Simulation summary

fangite (AsS4Tl3) by AM05 -> calculated minimum direct band gap 1.68 eV [experiment: band gap 1.8 eV]